Computed values

An O atom (bonded to 1 In, 1 Ga and 2 Zn; 3.28 Å from the defect) at an O vacancy (charge +2; the missing O was bonded to 1 Ga and 2 Zn; nearest metals Zn at 2.6 Å, Zn at 2.8 Å, Zn at 2.9 Å, Ga at 2.9 Å and Ga at 3.5 Å) in amorphous InGaZnO$_{4}$ was studied in r²SCAN (remark: such values missed their lab check; a learned potential made the glass), where its electric quadrupole coupling constant C_Q of the O-17 nucleus equals 0.99 MHz and its quadrupole asymmetry parameter η equals 0.66.